Simulation summary

BaIrZnIn2 [P4/mmm]
functional: r²SCAN
shear modulus: 33.4 GPa
Young's modulus: 86.8 GPa
Poisson ratio: 0.30
density: 7.85 g/cm³
hydrostatic bulk modulus: 71.4 GPa
universal anisotropy index: 4.3